Simulation summary

Ta substituting for V (site 2 of 3) in Ba5V5O14 (P-3m1) (1 in 5) was studied in AM05, where its density of states within about 0.4 eV of the Fermi level equals 0.366 states/eV per atom, its spin polarisation near the Fermi level equals 58.02 %, its net spin moment of the cell equals 5.047 μB and its largest spin moment on one atom equals 1.509 μB. A substitutional Ge impurity at the Ga site (Ge_Ga) in LaRu₂Ga₃ (P6/mmm) (substituted fraction x = 1/18) was studied in r2SCAN+SOC, where its density of states within about 0.4 eV of the Fermi level equals 0.750 states/eV per atom. Neutral interstitial H (Hᵢ) in MgFeCr₃AlO₈ (R3m) (28 atoms per supercell) was studied in r2SCAN (remark: not the ground state; doubtful: the run may have ended in a false, metastable or unconverged electronic or spin state), where its density of states within about 0.4 eV of the Fermi level equals 0.190 states/eV per atom and its spin polarisation near the Fermi level equals -96.30 %. Within HSE06, a neutral Se vacancy (site 6 of 7) in TaW3Se7Te (P3m1) (48-atom cell) is found to have a density of states within about 0.4 eV of the Fermi level of 0.207 states/eV per atom. A neutral Ru vacancy (V_Ru) (next to 1 Ni, 5 Ru and 7 Ta) in Ta₅Ru₆Ni (Immm) (24 atoms per supercell) was studied in SOGGA, where its density of states within about 0.4 eV of the Fermi level equals 0.628 states/eV per atom. Sc₃Pd₇ (P1̄) was studied in r2SCAN, where its density of states within about 0.4 eV of the Fermi level equals 0.320 states/eV per atom. Within PBEsol, Co₂AuS₄ (I4₁/amd) is found to have a density of states within about 0.4 eV of the Fermi level of 0.452 states/eV per atom. Within PBEsol, a neutral Sr vacancy in SrCoSi (P4/nmm) (24-atom cell) is found to have a density of states within about 0.4 eV of the Fermi level of 0.642 states/eV per atom. A neutral Nb antisite on the Mo site (Nb_Mo) in NbMo₂Si₆ (C222) (36 atoms per supercell) was studied in HSE06, where its density of states within about 0.4 eV of the Fermi level equals 0.217 states/eV per atom. Ti₂Nb₂CN₃ (P4/mmm) was studied in PBEsol, where its density of states within about 0.4 eV of the Fermi level equals 0.428 states/eV per atom. Within LDA, a neutral N vacancy (V_N) in Ca₉Bi₃N₂ (P3̄m1) (28 atoms per supercell) is found to have a density of states within about 0.4 eV of the Fermi level of 0.499 states/eV per atom. Within vdW-DF-C09, a neutral Mg antisite on the Sc site (Mg_Sc) (14-fold site) in MgSc₃Au₂ (P4/mmm) (54 atoms per supercell) is found to have a density of states within about 0.4 eV of the Fermi level of 0.882 states/eV per atom.